Pd<sub>6</sub>Ge<sub>2</sub>Si in P-62m
functional: PBE
length of lattice vector a: 6.700 Å
cell length c: 3.488 Å
crystal density: 9.941 g/cm³
average nearest-neighbour interatomic distance: 2.525 Å
shortest interatomic distance d<sub>min</sub>: 2.455 Å

In4AlP3As2 in R3m, C substituting for P (next to 3 Al and 1 In), 11.1% C
functional: PBEsol
length of lattice vector a: 4.081 Å
cell length c: 51.01 Å
average distance from the impurity site to the 4 nearest atoms: 2.112 Å
ΔV<sub>atom</sub>/V<sub>atom</sub>: -3.447 %

BeGePAs in R3m, S substituting for As, 14.3% S
functional: PBEsol
length of lattice vector a: 3.731 Å
cell length c: 18.16 Å
average distance from the impurity site to the 4 nearest atoms: 2.202 Å
ΔV<sub>atom</sub>/V<sub>atom</sub>: -0.581 %

CuScSe2 in I-42d
functional: r²SCAN
length of lattice vector a: 5.731 Å
cell length c: 11.82 Å